Simulation summary

- xenon (Im-3m, cubic), at 0.5 GPa: r²SCAN+D3(BJ) onset of strong absorption (10 per μm) 7.777 eV, reflectance at 589 nm 5.373 %, refractive index at 589 nm 1.603, extinction coefficient at 589 nm 0.000, refractive index at 193 nm 1.873, extinction coefficient at 193 nm 0.000; vs measured: Xe (solid, Fm-3m) at ambient pressure: refractive index 1.49 (40 K)
- Mo2TaZrS8 (Pmm2, orthorhombic), -1% biaxial strain in the (010) plane: rev-vdW-DF2 density of states within about 0.4 eV of the Fermi level 0.535 states/eV per atom, energy relative to the unstrained cell 2.910 meV/atom, mean in-plane stress, positive in tension -2.327 GPa